Calculated properties

| crystal | symmetry | case | method | result |
|---|---|---|---|---|
| NiCo4Nb | F-43m | W_Nb, site fraction 1/4 | WC | N(E) within ~0.4 eV of EF 1.476 states/eV per atom; spin polarisation of the electronic states near the Fermi level -54.38 %; total spin magnetic moment of the cell 16.37 Bohr magnetons; maximum site-projected spin moment 1.057 Bohr magnetons |
| TiTaSi | P4/mbm | - | AM05 | cell volume per atom 15.4 Å³ per atom |
| ScMn6GaGe5 | P-6m2 | - | PBEsol | N(E) within ~0.4 eV of EF 0.677 states/eV per atom; spin polarisation of the electronic states near the Fermi level 28.42 %; maximum site-projected spin moment 1.895 Bohr magnetons |
| ScZrCu10 | Pmmm | neutral Cu vacancy (site 4 of 5), 24-atom cell | HSE06 | N(E) within ~0.4 eV of EF 0.501 states/eV per atom |
| rock-salt CdO | - | Br_O, site fraction 1/16 | SevenNet-l3i5 (machine-learned potential) | substitution energy E_sub 2.76 eV |
| AgBC4N4 | P-43m | Lu_Ag, site fraction 1/4 | r²SCAN+D3(BJ) | total spin magnetic moment of the cell 2 Bohr magnetons |
| ZnTa3C2 | P63/mmc | N_C, site fraction 1/16 | PBEsol | substitution energy E_sub -0.78 eV |
| ScGeTe3 | - | Se_Te (next to 3 Ge and 3 Sc) in a sheet, site fraction 1/12 | r²SCAN+SOC | E_vac − EF 5.42 eV |